{"compound": "W0.75Mo0.25S2/WTe2 bilayer", "method": "r2SCAN+rVV10 with HSE06 band edges", "remark": "this method failed a lab check: barrier for holes", "valence band step from W0.75Mo0.25S2 to WTe2 [eV]": 1.19}
{"compound": "ZrNI/PbI2 bilayer", "method": "r2SCAN+rVV10 with HSE06 band edges", "remark": "this method failed a lab check: barrier for holes", "valence band step from ZrNI to PbI2 [eV]": -1.42}